Computed values

Calculations on Zr6GaAl (P-6m2) with HSE06 yield a calculated band gap of 0.00 eV.

With HSE06, we obtain for Ba2TeSe2 (I4/mmm) a formation energy of -1.80 eV per atom.